Computed values

CrNaCsO3 [#63] was studied in r²SCAN, where its magnetic moment equals 0.3 μB/atom.